First-principles data

(11-20) ordered Cs0.5Rb0.5ZnP surface [P-3m1], t_film = 4.1 Å by DFT (PBEsol) => surface energy 0.38 J/m2
La-Zn-In compound LaZn2In [Pmma], (001)-oriented surface, t_film = 23.0 Å by optB86b-vdW (remark: doubtful: it includes the strain energy of another functional's geometry) => surface energy 0.79 J/m2